Computed values

r2SCAN+rVV10 run on unsupported 6-cation-layer (001) slab cleaved from ferroelectric o-ZrO2 (Pca21), polar axis c, 1×2 cell, with 2 × (OH⁻ added on the positive face and H⁺ added on the negative face), doped with 1 Sn for Zr per 53 Å² cell, dopants in the outermost cation layer at the polarization's positive face (remark: not checked against measurements) finished: mean effective coordination number of Sn = 4.9, mean bond length of Sn = 2.023 Å, mean Bader charge of Sn = 2.44 e, mean change in the bond vectors far from the dopants = 0.00 Å